1. Bi8Se5Cl [R-3m], far pair: rVV10 (remark: doubtful) pair binding energy (negative = bound) 0.248 eV
2. ordered In3Se3.5S0.5 [R3m], large pair separation: PET-OMAD-S (machine-learned potential) (remark: doubtful: it includes the strain energy of another functional's geometry) pair binding energy (negative = bound) 0.054 eV
3. Al3GaB4CN7 [P1], large pair separation: TM (remark: doubtful: it includes the strain energy of another functional's geometry) pair binding energy (negative = bound) -1.933 eV
4. Gd6AsO8 [P3], pair arrangement: intermediate: PBEsol (remark: doubtful: the cells may differ in a second way, such as a distortion that only some of them made, so their differences needn't come from the stated change) pair binding energy (negative = bound) -3.843 eV
5. Hg11LiSe6Te6 [Cm], short dopant–dopant distance: PBEsol pair binding energy (negative = bound) 0.331 eV
6. Cd8LuS9 [R3m], large pair separation: PET-OMat-S (machine-learned potential) pair binding energy (negative = bound) 0.891 eV
7. InSn3Ge11C3 [P1], pair arrangement: intermediate: r2SCAN (remark: doubtful: the cells may differ in a second way, such as a distortion that only some of them made, so their differences needn't come from the stated change) pair binding energy (negative = bound) -1.016 eV
8. Sn12Sr3P2Se13 [P1], short dopant–dopant distance: vdW-DF3-opt1 (remark: doubtful: it includes the strain energy of another functional's geometry) pair binding energy (negative = bound) -0.126 eV